Calculated properties

With r2SCAN meta-GGA, we obtain for orthorhombic SrCa3Pt in Cmmm, no. 65 a field gradient Vzz (Sr) of -0.52 ×10²¹ V/m², a field gradient's asymmetry (Sr) of 0.14, a quadrupole coupling size (Sr) of 3.83 MHz and a highest NQR line (Sr) of 0.637 MHz. Calculations on monoclinic Ag2Ga5 in C2/m, no. 12 with r2SCAN meta-GGA yield a field gradient Vzz (Ag) of -4.64 ×10²¹ V/m² and a field gradient's asymmetry (Ag) of 0.30. With r²SCAN+rVV10, we obtain for triclinic KAg2RuBr8 in P-1, no. 2 a field gradient Vzz (K) of 1.27 ×10²¹ V/m², a field gradient's asymmetry (K) of 0.87, a quadrupole coupling size (K) of 1.85 MHz, a highest NQR line (K) of 1.03 MHz, a field gradient Vzz (Ag) of -1.90 ×10²¹ V/m² and a field gradient's asymmetry (Ag) of 0.85. With r2SCAN meta-GGA, we obtain for tetragonal Ca3Ag2Au in P4/mmm, no. 123 a field gradient Vzz (Ag) of -0.28 ×10²¹ V/m² and a field gradient's asymmetry (Ag) of 0.00. With r2SCAN meta-GGA, we obtain for trigonal AcGeBO5 in P3_121, no. 152 a field gradient Vzz (B) of 0.39 ×10²¹ V/m², a field gradient's asymmetry (B) of 0.78, a quadrupole coupling size (B) of 0.385 MHz and a highest NQR line (B) of 0.211 MHz. Calculations on La2RuAgIn in P21/m with r2SCAN meta-GGA yield a field gradient Vzz (In) of -17.5 ×10²¹ V/m², a field gradient's asymmetry (In) of 0.08, a quadrupole coupling size (In) of 328 MHz and a highest NQR line (In) of 54.6 MHz. Calculations on rhombohedral Cu3MgFe2O8 in R-3m, no. 166 with r²SCAN+U yield a field gradient Vzz (Cu) of -7.59 ×10²¹ V/m², a field gradient's asymmetry (Cu) of 0.08, a quadrupole coupling size (Cu) of 40.4 MHz, a highest NQR line (Cu) of 20.2 MHz, a field gradient Vzz (Mg) of -0.32 ×10²¹ V/m² and a field gradient's asymmetry (Mg) of 0.00. With r²SCAN+rVV10, we obtain for rhombohedral K2AtCl in R-3m, no. 166 a field gradient Vzz (Cl) of -1.44 ×10²¹ V/m², a field gradient's asymmetry (Cl) of 0.00, a quadrupole coupling size (Cl) of 2.84 MHz and a highest NQR line (Cl) of 1.42 MHz. With r2SCAN meta-GGA, we obtain for tetragonal Mn2CrGa in P4/mmm, no. 123 a field gradient Vzz (Mn) of -2.74 ×10²¹ V/m², a field gradient's asymmetry (Mn) of 0.21, a quadrupole coupling size (Mn) of 21.8 MHz, a highest NQR line (Mn) of 6.49 MHz, a field gradient Vzz (Cr) of -0.93 ×10²¹ V/m² and a field gradient's asymmetry (Cr) of 0.00. With r2SCAN meta-GGA, we obtain for tetragonal CoNi2 in I4/mmm, no. 139 a field gradient Vzz (Co) of -1.39 ×10²¹ V/m², a field gradient's asymmetry (Co) of 0.00, a quadrupole coupling size (Co) of 14.1 MHz, a highest NQR line (Co) of 3.02 MHz, a field gradient Vzz (Ni) of -0.55 ×10²¹ V/m² and a field gradient's asymmetry (Ni) of 0.00. With r2SCAN meta-GGA, we obtain for hexagonal ScZnAl in P6_3/mmc, no. 194 a field gradient Vzz (Sc) of -3.11 ×10²¹ V/m², a field gradient's asymmetry (Sc) of 0.00, a quadrupole coupling size (Sc) of 16.5 MHz, a highest NQR line (Sc) of 3.54 MHz, a field gradient Vzz (Zn) of 4.37 ×10²¹ V/m² and a field gradient's asymmetry (Zn) of 0.00. Calculations on rhombohedral Pu7PBr12 in R-3, no. 148 with r²SCAN+U yield a field gradient Vzz (P) of -0.09 ×10²¹ V/m² and a field gradient's asymmetry (P) of 0.50. Calculations on monoclinic Zn2(O2)F4 in C2/m, no. 12 with r²SCAN+rVV10 yield a field gradient Vzz (Zn) of 4.07 ×10²¹ V/m², a field gradient's asymmetry (Zn) of 0.03, a quadrupole coupling size (Zn) of 12.0 MHz, a highest NQR line (Zn) of 3.60 MHz, a field gradient Vzz (O) of 14.3 ×10²¹ V/m² and a field gradient's asymmetry (O) of 0.02. Calculations on tetragonal scandium digermanide in I4_1/amd, no. 141 with r2SCAN meta-GGA yield a field gradient Vzz (Sc) of -0.57 ×10²¹ V/m², a field gradient's asymmetry (Sc) of 0.79, a quadrupole coupling size (Sc) of 3.03 MHz and a highest NQR line (Sc) of 0.606 MHz. Calculations on monoclinic TaNiIr in C2/m, no. 12 with r2SCAN meta-GGA yield a field gradient Vzz (Ta) of -4.78 ×10²¹ V/m², a field gradient's asymmetry (Ta) of 0.14, a quadrupole coupling size (Ta) of 366 MHz and a highest NQR line (Ta) of 78.3 MHz. With r2SCAN meta-GGA, we obtain for monoclinic Fe2PdPt6 in C2/m, no. 12 a field gradient Vzz (Fe) of -1.43 ×10²¹ V/m², a field gradient's asymmetry (Fe) of 0.24, a field gradient Vzz (Pd) of -4.25 ×10²¹ V/m², a field gradient's asymmetry (Pd) of 0.50, a quadrupole coupling size (Pd) of 67.8 MHz and a highest NQR line (Pd) of 19.5 MHz. With r2SCAN meta-GGA, we obtain for La3RhIn3Pb2 in P-62m a field gradient Vzz (In) of -14.4 ×10²¹ V/m², a field gradient's asymmetry (In) of 0.09, a quadrupole coupling size (In) of 268 MHz, a highest NQR line (In) of 44.6 MHz, a field gradient Vzz (Pb) of -44.8 ×10²¹ V/m² and a field gradient's asymmetry (Pb) of 0.00. Calculations on monoclinic Ca4Al2Si2O11 in C2, no. 5 with r2SCAN meta-GGA yield a field gradient Vzz (Al) of -0.50 ×10²¹ V/m², a field gradient's asymmetry (Al) of 0.87, a quadrupole coupling size (Al) of 1.78 MHz, a highest NQR line (Al) of 0.482 MHz, a field gradient Vzz (Si) of -3.73 ×10²¹ V/m² and a field gradient's asymmetry (Si) of 0.35. With r2SCAN meta-GGA, we obtain for orthorhombic LaAgZn in Imm2, no. 44 a field gradient Vzz (Ag) of 11.6 ×10²¹ V/m², a field gradient's asymmetry (Ag) of 0.13, a field gradient Vzz (Zn) of 2.92 ×10²¹ V/m², a field gradient's asymmetry (Zn) of 0.07, a quadrupole coupling size (Zn) of 8.61 MHz and a highest NQR line (Zn) of 2.58 MHz. Calculations on MgZr6In in Pm-3 with r2SCAN meta-GGA yield a field gradient Vzz (Mg) of 0.00 ×10²¹ V/m², a field gradient Vzz (Zr) of 10.3 ×10²¹ V/m², a field gradient's asymmetry (Zr) of 0.12, a quadrupole coupling size (Zr) of 44.0 MHz, a highest NQR line (Zr) of 13.2 MHz and a field gradient Vzz (In) of 0.00 ×10²¹ V/m². With r2SCAN meta-GGA, we obtain for orthorhombic FrMgInF6 in Imma, no. 74 a field gradient Vzz (In) of 7.41 ×10²¹ V/m², a field gradient's asymmetry (In) of 0.59, a quadrupole coupling size (In) of 138 MHz and a highest NQR line (In) of 22.4 MHz. With r2SCAN meta-GGA, we obtain for orthorhombic Zr2VCo2 in Immm, no. 71 a field gradient Vzz (Zr) of -2.47 ×10²¹ V/m², a field gradient's asymmetry (Zr) of 0.45, a quadrupole coupling size (Zr) of 10.5 MHz, a highest NQR line (Zr) of 3.04 MHz, a field gradient Vzz (V) of 4.07 ×10²¹ V/m² and a field gradient's asymmetry (V) of 0.40. With r2SCAN meta-GGA, we obtain for Mg2Ni3Ga in P63/mmc a field gradient Vzz (Mg) of -0.62 ×10²¹ V/m², a field gradient's asymmetry (Mg) of 0.00, a quadrupole coupling size (Mg) of 2.99 MHz, a highest NQR line (Mg) of 0.896 MHz, a field gradient Vzz (Ni) of -4.14 ×10²¹ V/m² and a field gradient's asymmetry (Ni) of 0.52. Calculations on tetragonal Ra2ZnN2 in I4/mmm, no. 139 with r2SCAN meta-GGA yield a field gradient Vzz (Ra) of 36.4 ×10²¹ V/m², a field gradient's asymmetry (Ra) of 0.00, a field gradient Vzz (Zn) of -20.3 ×10²¹ V/m², a field gradient's asymmetry (Zn) of 0.00, a quadrupole coupling size (Zn) of 60.0 MHz and a highest NQR line (Zn) of 18.0 MHz.